First-principles data

When Zr4V2C3N3 (P3m1) is calculated with LDA, the N(E) within ~0.4 eV of EF is 0.519 states/eV per atom and the highest spin moment of any atom is 0.000 μB.
When the (110) surface of MgIrAgIn (F-43m) (6.8 Å film) is calculated with r²SCAN+SOC, the work function Φ is 4.37 eV.
When a neutral Se-on-Te antisite in Zr3SSe4Te (No. 156) (36-atom supercell, referenced to the pure elements) is calculated with rev-vdW-DF2 (remark: doubtful: it includes the strain energy of another functional's geometry), the formation energy E_f is -0.50 eV.
We ran r2SCAN on a neutral Mg vacancy (11-fold site) in CaMg6In4 (P-6m2) (33-atom cell) (remark: doubtful: the cells may differ in a second way, such as a distortion that only some of them made, so their differences needn't come from the stated change) and found that its average outward relaxation of the first-neighbor shell around the defect is -0.107 Å and its maximum displacement of a host atom from its unrelaxed position is 0.940 Å.